Simulation summary

| crystal | symmetry | system | measured | method | remark | result |
|---|---|---|---|---|---|---|
| Rh4Pt5 | - | slab model of the (110) surface, approximately 12 Å thick, {100} in cubic notation, with palladium replacing the outermost platinum | - | PBEsol | - | electronic density of states near the Fermi level (within about 0.2 eV) 1.952 states/eV per atom |
| Fr2NiCl6 | Fm-3m | neutral copper interstitial (Cu_i), 36-atom simulation cell | - | r2SCAN+rVV10 | doubtful | cell spin magnetic moment 1 μB; max. atomic spin moment ms 0.892 μB |
| Pd4Ag | R-3m | neutral palladium-site vacancy (VPd) (next to 12 Pd), 35-atom simulation cell | - | HSE06 | - | electronic density of states near the Fermi level (within about 0.4 eV) 0.923 states/eV per atom |
| Nb4Co3 | P6/mmm | - | - | r2SCAN | - | average volume per atom 14.4 Å3/atom |
| Ga4Al2BP7 | R3m | neutral gallium-site vacancy (VGa) (site 3 of 4), 56-atom simulation cell | - | optB86b-vdW | - | max. atomic spin moment ms 0.236 μB |
| Hf2MnRh(110) slab | Fm-3m | 6.7-Å-thick slab | - | HSE06 | doubtful | electron work function 4.15 eV |
| 2H-SiC | - | - | a = 3.081, c = 5.039 Å (α, wurtzite) | r2SCAN | - | unit-cell parameter a 3.074 Å; c lattice constant 5.047 Å |
| Cu8In3Sn | Cm | - | - | SG4 | - | electronic density of states near the Fermi level (within about 0.4 eV) 0.224 states/eV per atom |
| Au5Cu | P-62m | - | - | HSE06 | - | electronic density of states near the Fermi level (within about 0.4 eV) 0.272 states/eV per atom |
| gamma-Ba4Ta2O9 | P63/m | lead substituting for tantalum (PbTa), 1 of 4 replaced | - | r2SCAN+rVV10 | - | substitution energy E_sub 10.29 eV |
| ordered Ge2.5Si0.5C | Pm | - | - | PET-OMat-S (machine-learned potential) | - | E_form 0.50 eV/atom |
| Y2Au2SiGe | Cm | - | - | PET-OMAD-S (machine-learned potential) | - | Hill-averaged shear modulus GH 47.38 GPa; Hill Young's modulus EH 122.5 GPa; frequency of the highest optical mode at Γ in the computed cell 320.4 cm^-1; energy of mixing ΔE_mix (reference states: YAuSi and YAuGe, both in space group P63mc) 2.303 meV atom⁻¹; polycrystalline Poisson's ratio ν (Hill average) 0.292; isotropic aggregate VP 4.165 km s⁻¹ |
| CuInTe2 | I-42d | bismuth substituting for tellurium (BiTe), doped with 12.5% bismuth | - | r2SCAN | - | theoretical occupied-unoccupied gap 0.000 eV |
| ZrMo2O8 | P-3m1 | - | - | HSE06+D3 | - | Hill-averaged shear modulus GH 18.92 GPa; Hill Young's modulus EH 47.81 GPa; second-order elastic constant C13 20.86 GPa; second-order elastic constant C33 17.87 GPa; polycrystalline Poisson's ratio ν (Hill average) 0.263 |
| RhPt4 | R-3m | - | - | PBEsol | - | K0 290 GPa |
| YNi4As2(001) slab | P42/mnm | 7.5-Å-thick slab | - | PBEsol | - | electron work function 4.37 eV |
| FeRuRh8Ni2 | Cm | - | - | MACE-MPA-0 (machine-learned potential) | - | average volume per atom 13.5 Å3/atom |
| V7Ge | I4/mmm | neutral germanium-site vacancy (v_Ge), Ge-rich environment, 32 atoms per supercell | - | PBEsol | - | E_form 4.00 eV |
| TiIrGe | Pnma | - | - | PBEsol | - | E_form -0.76 eV/atom |
| Mg4La2PtCu(010) slab | Amm2 | 6.5-Å-thick slab | - | r2SCAN | - | electronic density of states near the Fermi level (within about 0.2 eV) 0.637 states/eV per atom |
| Ca3PtGa3Sn2 | P-62m | - | - | HSE06 | - | electronic density of states near the Fermi level (within about 0.2 eV) 0.247 states/eV per atom |
| Mg2SbPO6 | Cmcm | - | - | MACE-MPA-0 (machine-learned potential) | - | K0 80 GPa |
| PdAg5 | Cmmm | - | - | HSE06 | doubtful: it includes the strain energy of another functional's geometry | E_form -0.07 eV/atom |
| Pt4GaSn | P4/mmm | cadmium substituting for gallium (CdGa), 1 of 4 replaced | - | r2SCAN | - | substitution energy E_sub 1.98 eV |
| Pd5Au4Ag2 | P-1 | platinum substituting for silver (PtAg), 1 of 6 replaced | - | SG4 | doubtful: it includes the strain energy of another functional's geometry | substitution energy E_sub 0.35 eV |
| Sn2Si5Ge7 | P1 | - | - | evGW@r2SCAN | - | theoretical largest eigenvalue gap in the neighborhood of the Fermi level 0.878 eV; theoretical occupied-unoccupied gap 0.878 eV |
| Mg2Au9(001) slab | C2/m | 6.2-Å-thick slab | - | r2SCAN | - | electronic density of states near the Fermi level (within about 0.2 eV) 0.308 states/eV per atom |
| CdNiF4 | Cmmm | - | - | PBEsol | without LO-TO splitting | highest optical phonon frequency at Γ 488 cm^-1 |
| CoZnSnO4 | Imma | - | - | PBEsol+DMFT | - | largest long-lived d-shell local moment in the paramagnetic state 2.864 μB; max. d-shell μ_inst 2.889 μB |
| LaLu2NiAl3Ge2 | Amm2 | - | - | PBEsol | - | electronic density of states near the Fermi level (within about 0.4 eV) 0.442 states/eV per atom; energy of mixing ΔE_mix (reference states: Lu3NiAl3Ge2 and La3NiAl3Ge2, both in space group P-62m) 14.50 meV atom⁻¹ |
| MgY2S3 | - | (100) film, about 8 Å thick ({110} on the underlying cubic axes), with Sc for the outermost Y | - | PBEsol | - | electronic density of states near the Fermi level (within about 0.2 eV) 0.587 states/eV per atom |
| Fe6GaGe | P4/mmm | Si substituting for Ge, 1 in 4 | - | PBEsol | - | electronic density of states near the Fermi level (within about 0.4 eV) 0.676 states/eV per atom; spin polarization ratio near the Fermi energy -44.59 %; cell spin magnetic moment 53.25 μB; max. atomic spin moment ms 2.283 μB |